{"compound": "pyrite-type tin dioxide", "system": "-1% equibiaxial strain in (111)", "method": "PBE0@PBE", "computed E_gap [eV]": 2.79, "experiment": "unstrained SnO2 (tetragonal): band gap = 3.6 eV (bulk value)"}
{"compound": "FeMoSi2", "space_group": "No. 4", "method": "GGA-PBEsol", "total magnetic moment per atom [μ_B/atom]": 0.07}